DFT results

r2SCAN+rVV10 predicts that the band of the bend of OH bonded to Si (mixed with the motion of the slab's own bonds; Si-O stretch of OH bonded to Si; the higher in wavenumber of 2 such; 3 modes per cell) at the reacting site before the step O-H* + Mo(NtBu)2(NMe2)2 → O-Mo(NtBu)2(NMe2)* + HNMe2 on α-cristobalite SiO2(101) with a single-silanol density of 4.9 nm⁻² (lateral cell size 1.6 nm²) (remark: such values missed their lab check in r2SCAN+rVV10) has an ω_harm (intensity-weighted mean) of 977 cm⁻¹.

DFT-PBEsol predicts that wurtzite Al0.67Sc0.33N doped with 12.5% La on the cation sites (cell and ions relaxed to zero stress, single Al26Sc16La6N48 SQS cell) (remark: the same calculation in r2SCAN+rVV10 missed its lab check) has a kt² of 16.5 %.

PBEsol ΔSCF on r2SCAN+rVV10 geometries predicts that a surface O atom (bonded to 3 Al, and to Al of the adsorbate; 0.2 Å below the adsorbate-free surface's top heavy atom; one of 3 alike) beside intact adsorbed AlMe3 on bare, unpassivated (0001) surface of the α polymorph of Al2O3 (adsorbed at an areal density of 0.73/nm²) (remark: its lab check passed, but had no case like this; at best metastable, as a reacted form is lower) has an O 1s core-electron binding energy (CEBE) from the adsorbate-free substrate's vacuum level on a scale anchored to one measured line of 536.34 eV and a XPS chemical shift of O 1s from the substrate component of 0.88 eV.

a collision-limit estimate on ωB97M-V//PBE0-D3(BJ) gives the gas-phase reaction W(NEt2)5 → W(NEt2)4 + NEt2 (remark: not checked against measurements) a log10 of an upper bound on the high-pressure rate constant in s⁻¹ at 200 °C of 4.5, a log10 of an upper bound on the high-pressure rate constant in s⁻¹ at 300 °C of 7.4 and a log10 of an upper bound on the high-pressure rate constant in s⁻¹ at 400 °C of 9.4.

r2SCAN+rVV10 predicts that a freestanding (112)-oriented tetragonal HfO2 (P42/nmc) thin film with a thickness of 8 cation layers (reference cell for hkl: 3.6 × 3.6 × 5.2 Å, adsorbate loading per face: 5 H2O per 36 Å²) (remark: not checked against measurements; the film left that phase as it relaxed, and what it became depends on the search) has a mean metal–ligand bond length of surface OH species attached to 3 metal centres of 2.23 Å, an average q_Bader of surface OH bound to 3 cations of -0.68 e, an avg. Bader charge of surface H2O (no cation bonds) of -0.01 e, a mean H2O–cation bond distance for surface H2O with 1 cation neighbour of 2.19 Å and a net Bader charge averaged over surface H2O units each bonded to 1 metal ion of -0.01 e.

LAK on r2SCAN geometries gives an O atom (bonded to 2 In, 1 Ga and 1 Zn; to 1 In, 1 Ga and 1 Zn without the defect; 3.11 Å from the defect) at an O vacancy holding one H (charge +1; as H on metal; the missing O was bonded to 2 In and 1 Ga; nearest metals In at 2.0 Å, In at 2.2 Å, Ga at 2.9 Å, Ga at 3.1 Å and Zn at 3.2 Å) in low-density amorphous structure of InGaZnO4 at 5.53 grams per cubic centimetre (remark: such values missed their lab check; a learned potential made the glass) a ¹⁷O C_Q of 4.49 MHz.

rev-vdW-DF2 gives MgCp2 adsorbed on bare NiSi(010), in the setting Pnma, whose b is the shortest axis (coverage 0.89 per nm², intact) (remark: may include a relaxation of the slab itself; partly dissociated, with a bond stretched by over 18%; the thin slab distorts; the surface is metastable, as it has a lower form; at best metastable, as a reacted form is lower in r2SCAN+rVV10) a shortest interfacial Mg-Ni bond, adsorbate Mg to substrate Ni of 2.68 Å.

HSE06 on r2SCAN+rVV10 geometries predicts that a free-standing (011) film of 3 cation layers cut from monoclinic (P21/c) Hf0.5Zr0.5O2 (Hf and Zr in alternate planes, bare) (remark: not checked against measurements; the k-mesh can miss a band edge) has a depth of the bulk conduction band minimum below the higher of the two surface vacuum levels of 2.56 eV and an electron affinity χ of the lower-E_vac face, referenced to the bulk conduction band minimum of 1.76 eV.

r2SCAN+rVV10 predicts that the coincidence interface of NiAl(110) with two sheets of graphene (surface cell ratio 9:20, relative rotation 30°, residual graphene strain 0.8% / -1.2%) (remark: the same calculation in r2SCAN missed its lab check; an idealized interface) has an interfacial work of adhesion of 0.39 J m⁻².

r2SCAN+rVV10 gives Co_5/TiN(111)-Ti (clean surface, Ti-terminated) (unreacted on the surface) (remark: this method missed its lab check; the program warned about an electronic state; the slab's magnetism may be an artefact) an energy of the heaped or upright form less the flat-lying form of 1.55 eV.

RPBE on rescaled r2SCAN geometries gives a substrate-free layer, 1.14 nm thick, parallel to the (110) plane of cubic NiSi2 (Fm-3m) (6 atomic layers thick, [001] transport direction, T = 300 K) (remark: not checked against measurements) a ballistic conductance divided by width (G_b/W) of 7.42 G₀/nm, an area-normalized ballistic conductance of 0.495 ×10¹⁵ S/m², a bulk-normalized ballistic conductance per area of 0.870 and a (σ/τ)/(σ/τ)_bulk at equal constant τ of 0.743.

rev-vdW-DF2//r2SCAN+rVV10 gives the reaction HfCp(NMe2)3 → C11H22HfN3* + H* (by C-H scission; HfCp(NMe2)3 = (cyclopentadienyl)tris(dimethylamido)hafnium) at a full inhibitor layer of N,N-dimethylaniline (bound by PhNMe2 → C8H10N* + ½ H2; 2.0 per nm²) on clean W(110) surface (lateral cell area: 1.48 nm²) (remark: not checked against measurements) a TS energy relative to separated reactants of 0.88 eV, a surface reaction barrier starting from the adsorbed state of 1.70 eV and a TS energy on the inhibited surface relative to that on the uninhibited surface, each at its best site of 3.55 eV.

PBEsol ΔSCF on r2SCAN+rVV10 geometries gives a surface Ta atom (bonded to 5 N, and to Cl of the adsorbate; 0.6 Å below the adsorbate-free surface's top heavy atom; one of 4 alike) beside reacted SiCl4 (split into Si (on N) and 4 × Cl (on Ta)) on bare cubic TaN(100), distorted (coverage 0.65 per nm²) (remark: its lab check passed, but had no case like this; the thin slab distorts; the surface is metastable, as it has a lower form; the slab is probably too thin, so it may be 0.4 eV off; other products may be lower) a XPS chemical shift of Ta 4f7/2 from the substrate component of -0.12 eV.

RPBE + harmonic transition-state theory on rescaled r2SCAN geometries and vibrations predicts that F hopping between interstitial positions in cubic ScAl (Pm-3m) (remark: not checked against measurements) has a common logarithm of the diffusion constant in m² s⁻¹ at 100 °C of -18.6, a common logarithm of the diffusion constant in m² s⁻¹ at 400 °C of -13.4, a common logarithm of the diffusion constant in m² s⁻¹ at 800 °C of -11.0, an apparent activation energy of the diffusion coefficient at 400 °C of 0.86 eV and a log10 of the diffusion pre-exponential factor D_0 (m²/s) at 400 °C of -6.9.

HISS predicts that interstitial F in amorphous In-Ga-Zn oxide (In:Ga:Zn = 3:1:1) (at a site where it rests at charge -1 as a fluoride ion, with F bonded to In at 2.24 Å, In at 2.43 Å, In at 2.49 Å, Fermi level at the conduction band minimum, against ½F2) (remark: a learned potential made the glass; not checked against measurements; one site in one model) has a formation energy in charge state -1 of -3.58 eV.

rev-vdW-DF2 predicts that Al(Me-amd)(C2H5) adsorbed on Al/Co-terminated CoAl(110) (Me-amd: N,N'-dimethylacetamidinate) has a q_ads (Bader) of 0.54 e, an adsorption-induced work function shift Δφ for a surface area of 0.91 nm² per adsorbate of -1.23 eV and a harmonic ν_max of the adsorbate of 3037 cm⁻¹.

ωB97M-V//ωB97X-D3(BJ) predicts that the gas-phase oxidative addition WCp2 + HCl → WHCp2Cl (remark: this method missed its lab check on transition metals' reaction enthalpies; strong spin-orbit coupling is left out) has a reaction enthalpy ΔH_r (298 K) of -217.5 kJ mol⁻¹, a reaction Gibbs free energy (T = 100 °C, p = 1 bar) of -154.0 kJ mol⁻¹, a reaction Gibbs free energy (T = 200 °C, p = 1 bar) of -137.2 kJ mol⁻¹, a reaction Gibbs free energy (T = 300 °C, p = 1 bar) of -120.4 kJ mol⁻¹ and a reaction Gibbs free energy (T = 400 °C, p = 1 bar) of -103.7 kJ mol⁻¹.

ωB97M-V/SMD//B3LYP-D4 predicts that the wet-chemical oxidation of the germanium–silicon bond in Ge(SiH3)2(OH)–SiH3 (SiGe cluster model) by aqueous peracetic acid (3 extra explicit H2O, [etchant] = 1 M, multistep oxidation pathway) (remark: this method missed its lab check; the vibrations don't confirm a saddle) has a G(TS1) − G(separated reactants) for Si–O formation at 25 °C of 72.3 kJ mol⁻¹.

ωB97M-V//PBE0-D3(BJ) gives the gas-phase reaction Sc(NMe2)3 → ScH(NMe2)2 + MeN=CH2 (remark: not checked against measurements; the saddle lies below the separated products) a single-step enthalpy barrier at 298 K of 110.6 kJ mol⁻¹, a one-step free-energy barrier, ΔG‡, at T = 298 K and p = 1 bar of 108 kJ mol⁻¹, a one-step free-energy barrier, ΔG‡, at T = 500 K and p = 1 bar of 107 kJ mol⁻¹ and a one-step free-energy barrier, ΔG‡, at T = 700 K and p = 1 bar of 106 kJ mol⁻¹.

DFT-HSE06 predicts that a single N-for-O substitution in amorphous-phase In2O3 (fourfold oxygen site, In–O bonds of 2.10, 2.18, 2.21 and 2.22 Å before substitution, ε_F at the CBM, ½N2 and ½O2 as references) (remark: a learned potential made the glass; not checked against measurements, and a related check on crystals missed; a single hole may be bound too weakly; one site in one model) has a formation energy in charge state 0 of 4.68 eV.

ωB97M-V/C-PCM//B3LYP-D4 gives the aqueous cleavage of the Si-O bond of Si(CH=CH2)(OH)2-OSiH3 (a cluster model of a low-k film or a silane's monolayer) by HF2⁻ (3 additional explicit H₂O, etchant at 1 mol L⁻¹, associative reaction path) (remark: this method missed its lab check) a Gibbs free energy of the reactant complex relative to the separated reactants at 25 °C of 10.7 kJ mol⁻¹, a G(TS1) − G(separated reactants) for Si–F formation at 25 °C of 55.0 kJ mol⁻¹, a free energy of the adduct intermediate relative to the isolated reactants at 25 °C of 39.4 kJ mol⁻¹, a Gibbs free energy of TS2 (Si–O bond cleavage with H transfer) relative to the separated reactants at 25 °C of 49.6 kJ mol⁻¹ and a ΔG(separated reactants → product complex) at 25 °C of 17.8 kJ mol⁻¹.

transition-state theory with Eckart tunneling on PBE0-D3(BJ)//ωB97X-D3(BJ) predicts that the gas-phase ligand exchange NiCl2 + Si2H6 → NiHCl + SiH3SiH2Cl (remark: not checked against measurements) has a log10 k at 100 °C (high-pressure limit, k in cm³ molecule⁻¹ s⁻¹) of -17.8, a log10 k at 200 °C (high-pressure limit, k in cm³ molecule⁻¹ s⁻¹) of -16.9, a log10 k at 300 °C (high-pressure limit, k in cm³ molecule⁻¹ s⁻¹) of -16.3 and a log10 k at 400 °C (high-pressure limit, k in cm³ molecule⁻¹ s⁻¹) of -15.9.

r2SCAN-D4//ωB97X-D3(BJ) gives gaseous PCl2(NHtBu) (name: (tert-butylamino)dichlorophosphine) (remark: not checked against measurements; the ion is at best metastable) an adiabatic ionization energy (AIE) of 8.30 eV.

r2SCAN+rVV10 predicts that the reaction Si-N + H2O → Si-OH + H-N of one molecule with one Si-N bond in a-Si4O5N2 (at one 1.84 Å bond picked for a low transition state and for a low product, with the attacked Si bonded to 3 O and 1 N, and the leaving N to 3 Si at angles of 110° and 142° to the bond, in the product) (remark: a learned potential made the glass) has a QTAIM charge of the attacked Si center of 3.25 e, a q_Bader(leaving N) of -2.06 e, a QTAIM charge of the molecule's O atom of -1.48 e and a net Bader charge on the transferring H of 0.52 e.